Computed values

r2SCAN+rVV10 gives wurtzite Al0.75Sc0.25N with Zn on 8.33% of the cation sites and Zr on 8.33% of the cation sites (stress-free, one quasi-random Al28Sc12Zr4Zn4N48 cell) (remark: this method missed its lab check) an electromechanical coupling kt² of 20.5 %.
r2SCAN+rVV10 gives wurtzite Al$_{0.75}$Sc$_{0.25}$N doped with 4.17% B on the cation sites (cell and ions relaxed to zero stress, single Al$_{34}$Sc$_{12}$B$_2$N$_{48}$ SQS cell) (remark: this method missed its lab check) an electromechanical coupling kt² of 15.0 %.
r²SCAN gives Mg/V co-substituted wurtzite AlN with cation-site fractions of 25% Mg and 12.5% V (cell and ions relaxed to zero stress, single Al$_{30}$Mg$_{12}$V$_6$N$_{48}$ SQS cell) (remark: the same calculation in r2SCAN+rVV10 missed its lab check; the gap is narrow, which makes responses unsure) an electromechanical coupling kt² of 8.6 %.
r2SCAN+rVV10 gives Zn/Hf co-substituted wurtzite GaN with cation-site fractions of 25% Zn and 25% Hf (cell and ions relaxed to zero stress, single Ga$_{24}$Zn$_{12}$Hf$_{12}$N$_{48}$ SQS cell) (remark: not checked against measurements) an electromechanical coupling kt² of 17.9 %.
r²SCAN gives wurtzite GaN doped with 16.7% In on the cation sites ((0001) film, -2% epitaxial strain, one Ga$_{40}$In$_8$N$_{48}$ SQS supercell) (remark: not checked against measurements) an electromechanical coupling kt² of 0.9 %.
r²SCAN gives Mg/W co-substituted wurtzite GaN with cation-site fractions of 37.5% Mg and 12.5% W (cell and ions relaxed to zero stress, single Ga$_{24}$Mg$_{18}$W$_6$N$_{48}$ SQS cell) (remark: not checked against measurements; the gap is narrow, which makes responses unsure) an electromechanical coupling kt² of 7.5 %.
LDA predicts that Mg/W co-substituted wurtzite AlN with cation-site fractions of 6.25% Mg and 2.08% W (cell and ions relaxed to zero stress, single Al$_{44}$Mg$_3$WN$_{48}$ SQS cell) (remark: the same calculation in r2SCAN+rVV10 missed its lab check) has an electromechanical coupling kt² of 10.3 %.
r2SCAN+rVV10 gives B/Y co-substituted wurtzite AlN with cation-site fractions of 4.17% B and 4.17% Y (cell and ions relaxed to zero stress, single Al$_{44}$B$_2$Y$_2$N$_{48}$ SQS cell) (remark: this method missed its lab check) an electromechanical coupling kt² of 7.0 %.
HSE06 gives Li/Hf co-substituted wurtzite GaN with cation-site fractions of 8.33% Li and 16.7% Hf (cell and ions relaxed to zero stress, single Ga$_{36}$Hf$_8$Li$_4$N$_{48}$ SQS cell) (remark: not checked against measurements) an electromechanical coupling kt² of 8.0 %.
r²SCAN predicts that wurtzite Al$_{0.83}$Sc$_{0.17}$N doped with 50% Ga on the cation sites (cell and ions relaxed to zero stress, single Ga$_{24}$Al$_{16}$Sc$_8$N$_{48}$ SQS cell) (remark: the same calculation in r2SCAN+rVV10 missed its lab check) has an electromechanical coupling kt² of 5.6 %.
LDA gives wurtzite AlN doped with 8.33% Sc on the cation sites (cell and ions relaxed to zero stress, single Al$_{44}$Sc$_4$N$_{48}$ SQS cell) (remark: the same calculation in r2SCAN+rVV10 missed its lab check) an electromechanical coupling kt² of 11.1 %.
r²SCAN gives wurtzite AlN with Mg on 8.33% of the cation sites and Si on 8.33% of the cation sites (stress-free, one quasi-random Al40Mg4Si4N48 cell) (remark: the same calculation in r2SCAN+rVV10 missed its lab check) an electromechanical coupling kt² of 6.5 %.
GGA-PBEsol predicts that wurtzite ZnO with Ga on 8.33% of the cation sites and compensating vacancies on 4.17% of the cation sites (stress-free, one quasi-random Zn42Ga4O48 cell) (remark: not checked against measurements; the gap is narrow, which makes responses unsure) has an electromechanical coupling kt² of 7.5 %.
r²SCAN predicts that wurtzite Al$_{0.83}$Sc$_{0.17}$N doped with 8.33% Y on the cation sites (cell and ions relaxed to zero stress, single Al$_{36}$Sc$_8$Y$_4$N$_{48}$ SQS cell) (remark: the same calculation in r2SCAN+rVV10 missed its lab check) has an electromechanical coupling kt² of 13.9 %.
r2SCAN+rVV10 predicts that wurtzite GaN with Zn on 16.7% of the cation sites and Hf on 16.7% of the cation sites ((0001) film at +2% biaxial strain, one quasi-random Ga32Zn8Hf8N48 cell) (remark: not checked against measurements) has an electromechanical coupling kt² of 13.9 %.
HSE06 predicts that w-Al$_{0.75}$Sc$_{0.25}$N:(Ca,O) with Ca substituting 2.08% of cations and O substituting 2.08% of anions (cell and ions relaxed to zero stress, single Al$_{35}$Sc$_{12}$CaN$_{47}$O SQS cell) (remark: the same calculation in r2SCAN+rVV10 missed its lab check) has an electromechanical coupling kt² of 17.2 %.
r2SCAN+rVV10 predicts that wurtzite Al0.75Sc0.25N with Ti on 18.8% of the cation sites and compensating vacancies on 6.25% of the cation sites (stress-free, one quasi-random Al24Sc12Ti9N48 cell) (remark: this method missed its lab check) has an electromechanical coupling kt² of 32.5 %.
GGA-PBEsol gives wurtzite-type ZnO containing Hf at 2.08% of cation sites and charge-balancing cation vacancies at 2.08% of cation sites (cell and ions relaxed to zero stress, single Zn$_{46}$HfO$_{48}$ SQS cell) (remark: not checked against measurements; the gap is narrow, which makes responses unsure) an electromechanical coupling kt² of 9.6 %.
r2SCAN+rVV10 gives wurtzite Al$_{0.75}$Sc$_{0.25}$N doped with 16.7% La on the cation sites ((0001) film, -1% epitaxial strain, one Al$_{28}$Sc$_{12}$La$_8$N$_{48}$ SQS supercell) (remark: this method missed its lab check) an electromechanical coupling kt² of 8.4 %.
r2SCAN+rVV10 gives wurtzite GaN doped with 8.33% Y on the cation sites ((0001) film, -3% epitaxial strain, one Ga$_{44}$Y$_4$N$_{48}$ SQS supercell) (remark: not checked against measurements) an electromechanical coupling kt² of 0.9 %.
LDA gives wurtzite AlN with Be on 6.25% of the cation sites and compensating vacancies on 2.08% of the N sites (cell and ions relaxed to zero stress, single Al$_{45}$Be$_3$N$_{47}$ SQS cell) (remark: the same calculation in r2SCAN+rVV10 missed its lab check) an electromechanical coupling kt² of 8.7 %.
LDA gives Ca/Ti co-substituted wurtzite Al$_{0.67}$Sc$_{0.33}$N with cation-site fractions of 2.08% Ca and 2.08% Ti (cell and ions relaxed to zero stress, single Al$_{30}$Sc$_{16}$TiCaN$_{48}$ SQS cell) (remark: the same calculation in r2SCAN+rVV10 missed its lab check) an electromechanical coupling kt² of 28.7 %.
r²SCAN predicts that wurtzite GaN doped with 25% Fe on the cation sites (cell and ions relaxed to zero stress, single Ga$_{36}$Fe$_{12}$N$_{48}$ SQS cell) (remark: not checked against measurements; the gap is narrow, which makes responses unsure; an electronic state is unsure) has an electromechanical coupling kt² of 1.4 %.
r²SCAN gives Ga/La co-substituted wurtzite AlN with cation-site fractions of 4.17% Ga and 4.17% La (cell and ions relaxed to zero stress, single Al$_{44}$Ga$_2$La$_2$N$_{48}$ SQS cell) (remark: the same calculation in r2SCAN+rVV10 missed its lab check) an electromechanical coupling kt² of 5.9 %.